the reaction NiCp2* → Ni(Cp)* + (Cp)* on Ni/Si-terminated NiSi(111) precovered with 1.9 (Cp) per nm² (periodic surface cell of 1.54 square nanometres) was studied in harmonic transition-state theory on optB88-vdW//rev-vdW-DF2 (remark: the same calculation in rev-vdW-DF2 missed its lab check on clean surfaces' barriers; DFT didn't follow the whole path; may be too fast, as any rise to the separated fragments isn't counted), where its log10 of the forward rate constant in s⁻¹ (200 °C) equals -0.6, its log10 of the forward rate constant in s⁻¹ (300 °C) equals 1.7 and its log10 of the forward rate constant in s⁻¹ (400 °C) equals 3.4.